Simulation summary

According to DFT (r2SCAN), monoclinic LiErP$_{4}$O$_{12}$ (lithium erbium tetraphosphate) in C2/c has an electron density of states mass of 0.53 m_e, an effective density of conduction states at 300 K of 9.6e+18 per cm³, a distance to the next conduction band of 0.79 eV, a hole mass of 17 m_e, a hole density of states mass of 14 m_e and an effective density of valence states at 300 K of 1.3e+21 per cm³.
According to DFT (r2SCAN), monoclinic Na$_{2}$Ag(CO$_{3}$)$_{2}$ in P2$_{1}$/c has an electron density of states mass of 6.5 m_e, an effective density of conduction states at 300 K of 4.2e+20 per cm³, a distance to the next conduction band of its spin of 0.07 eV, a hole mass of 6.2 m_e, a hole density of states mass of 5.7 m_e and an effective density of valence states at 300 K of 3.4e+20 per cm³.
According to r2SCAN+rVV10, BiNpCl6 in R-3 has an electron density of states mass of 13 m_e, an effective density of conduction states at 300 K of 1.2e+21 per cm³, a distance to the next conduction band of its spin of 0.00 eV, a distance to the conduction bottom of the other spin of 0.29 eV, a hole mass of 9.4 m_e and a hole density of states mass of 3.6 m_e.
According to DFT (r2SCAN), SrPt(PO4)2 in C2/m has an electron density of states mass of 5.1 m_e, an effective density of conduction states at 300 K of 2.9e+20 per cm³, a distance to the next conduction band of 0.58 eV, a hole mass of 3.7 m_e, a hole density of states mass of 6.1 m_e and an effective density of valence states at 300 K of 3.8e+20 per cm³.
According to DFT (r2SCAN), double perovskite Ca$_{2}$AlNbO$_{6}$ has an electron density of states mass of 2.1 m_e, an effective density of conduction states at 300 K of 7.8e+19 per cm³, a distance to the next conduction band of 0.02 eV, a hole mass of 4.2 m_e, a hole density of states mass of 12 m_e and an effective density of valence states at 300 K of 1e+21 per cm³.
According to r2SCAN+rVV10, RbLaS2 in R-3m, no. 166 has an electron density of states mass of 1.6 m_e, an effective density of conduction states at 300 K of 5e+19 per cm³, a distance to the next conduction band of 1.17 eV, a hole mass of 1.7 m_e, a hole density of states mass of 3.3 m_e and an effective density of valence states at 300 K of 1.5e+20 per cm³.
At the DFT (r2SCAN) level, tetragonal barium rhenium fluoride BaReF$_{8}$ in P4/nmm shows an electron density of states mass of 26 m_e, an effective density of conduction states at 300 K of 3.3e+21 per cm³, a distance to the next conduction band of its spin of 0.00 eV, a hole density of states mass of 33 m_e, an effective density of valence states at 300 K of 4.8e+21 per cm³ and a distance to the next valence band of its spin of 0.00 eV.
According to DFT (r2SCAN), monoclinic yttrium molybdenum nitride YMoN$_{3}$ in P2$_{1}$/m has an electron density of states mass of 0.71 m_e, an effective density of conduction states at 300 K of 1.5e+19 per cm³, a distance to the next conduction band of 0.73 eV, a hole mass of 1.3 m_e, a hole density of states mass of 3.3 m_e and an effective density of valence states at 300 K of 1.5e+20 per cm³.
According to r2SCAN+U, trigonal lithium gallium uranium bromide LiGaUBr$_{6}$ in P$\bar{3}$1c has an electron density of states mass of 13 m_e, an effective density of conduction states at 300 K of 1.2e+21 per cm³, a distance to the next conduction band of its spin of 0.00 eV, a distance to the conduction bottom of the other spin of 1.09 eV, a hole mass of 1.0 m_e and a hole density of states mass of 0.68 m_e.
At the DFT (r2SCAN) level, hexagonal Ca$_{3}$SbN in P6$_{3}$/mmc shows an electron density of states mass of 1.1 m_e, an effective density of conduction states at 300 K of 2.7e+19 per cm³, a distance to the next conduction band of 0.41 eV, a hole mass of 0.28 m_e, a hole density of states mass of 0.32 m_e and an effective density of valence states at 300 K of 4.5e+18 per cm³.
At the r2SCAN+rVV10 level, C24H18Cl2N4O2 in P-1 shows an electron density of states mass of 3.6 m_e, an effective density of conduction states at 300 K of 1.7e+20 per cm³, a distance to the next conduction band of 0.69 eV, a hole mass of 1.6 m_e, a hole density of states mass of 2.5 m_e and an effective density of valence states at 300 K of 9.9e+19 per cm³.
At the r2SCAN+rVV10 level, RbBaPS4 in Pnma shows an electron density of states mass of 0.71 m_e, an effective density of conduction states at 300 K of 1.5e+19 per cm³, a distance to the next conduction band of 0.29 eV, a hole mass of 1.3 m_e, a hole density of states mass of 2.7 m_e and an effective density of valence states at 300 K of 1.1e+20 per cm³.
According to DFT (r2SCAN), tetragonal Ca$_{2}$CuO$_{2}$F$_{2}$ in I4/mmm has an electron density of states mass of 2.6 m_e, an effective density of conduction states at 300 K of 1e+20 per cm³, a distance to the next conduction band of its spin of 4.69 eV, a hole mass of 0.46 m_e, a hole density of states mass of 2.7 m_e and an effective density of valence states at 300 K of 1.1e+20 per cm³.
According to r2SCAN+rVV10, monoclinic KCdBr$_{2}$F in P2$_{1}$/m has an electron density of states mass of 0.41 m_e, an effective density of conduction states at 300 K of 6.6e+18 per cm³, a distance to the next conduction band of 0.90 eV, a hole mass of 1.6 m_e, a hole density of states mass of 4.3 m_e and an effective density of valence states at 300 K of 2.3e+20 per cm³.
According to DFT (r2SCAN), ZnSbAsO6 in P-31c has an electron density of states mass of 0.27 m_e, an effective density of conduction states at 300 K of 3.5e+18 per cm³, a distance to the next conduction band of 1.93 eV, a hole mass of 4.6 m_e, a hole density of states mass of 13 m_e and an effective density of valence states at 300 K of 1.2e+21 per cm³.
According to r2SCAN+U, orthorhombic cesium nickel scandium fluoride CsNiScF$_{6}$ in Imma has an electron density of states mass of 15 m_e, an effective density of conduction states at 300 K of 1.4e+21 per cm³, a distance to the next conduction band of its spin of 0.00 eV, a hole mass of 5.3 m_e, a hole density of states mass of 9.2 m_e and an effective density of valence states at 300 K of 7e+20 per cm³.
At the DFT (r2SCAN) level, monoclinic K$_{2}$PdF$_{4}$ (potassium tetrafluoropalladate(II)) in C2/m shows an electron density of states mass of 14 m_e, an effective density of conduction states at 300 K of 1.3e+21 per cm³, a distance to the next conduction band of 2.71 eV, a hole mass of 37 m_e, a hole density of states mass of 29 m_e and an effective density of valence states at 300 K of 3.9e+21 per cm³.
At the r2SCAN+U level, monoclinic LiNiO$_{2}$ (lithium nickel dioxide) in C2/m shows an electron density of states mass of 6.2 m_e, an effective density of conduction states at 300 K of 3.9e+20 per cm³, a distance to the next conduction band of its spin of 1.48 eV, a hole mass of 1.4 m_e, a hole density of states mass of 2.3 m_e and an effective density of valence states at 300 K of 8.8e+19 per cm³.
According to DFT (r2SCAN), orthorhombic CuP$_{4}$N$_{7}$ in Pmn2$_{1}$ has an electron density of states mass of 4.2 m_e, an effective density of conduction states at 300 K of 2.1e+20 per cm³, a distance to the next conduction band of 0.00 eV, a hole mass of 2.9 m_e, a hole density of states mass of 8.2 m_e and an effective density of valence states at 300 K of 5.9e+20 per cm³.
At the r2SCAN+rVV10 level, triclinic C$_{14}$H$_{13}$N$_{3}$ in P$\bar{1}$ shows an electron density of states mass of 5.9 m_e, an effective density of conduction states at 300 K of 3.6e+20 per cm³, a distance to the next conduction band of 0.16 eV, a hole mass of 8.9 m_e, a hole density of states mass of 8.6 m_e and an effective density of valence states at 300 K of 6.3e+20 per cm³.
At the r2SCAN+U level, Cs3UBr2Cl6 in C2/m, no. 12 shows an electron density of states mass of 15 m_e, an effective density of conduction states at 300 K of 1.4e+21 per cm³, a distance to the next conduction band of its spin of 0.00 eV, a distance to the conduction bottom of the other spin of 0.45 eV, a hole mass of 30 m_e and a hole density of states mass of 20 m_e.
At the DFT (r2SCAN) level, monoclinic cesium mercury beryllium fluoride CsHgBeF$_{6}$ in C2 shows an electron density of states mass of 12 m_e, an effective density of conduction states at 300 K of 1e+21 per cm³, a distance to the next conduction band of its spin of 4.10 eV, a hole density of states mass of 21 m_e, an effective density of valence states at 300 K of 2.4e+21 per cm³ and a distance to the next valence band of its spin of 0.53 eV.
According to r2SCAN+rVV10, Cs2Tm2HfS6 in C2/m has an electron density of states mass of 0.80 m_e, an effective density of conduction states at 300 K of 1.8e+19 per cm³, a distance to the next conduction band of 0.50 eV, a hole mass of 0.83 m_e, a hole density of states mass of 2.1 m_e and an effective density of valence states at 300 K of 7.7e+19 per cm³.
At the r2SCAN+rVV10 level, tetragonal magnesium beryllium telluride MgBeTe$_{2}$ in P$\bar{4}$m2 shows an electron density of states mass of 1.0 m_e, an effective density of conduction states at 300 K of 2.5e+19 per cm³, a distance to the next conduction band of 0.00 eV, a hole mass of 0.58 m_e, a hole density of states mass of 1.6 m_e and an effective density of valence states at 300 K of 5.3e+19 per cm³.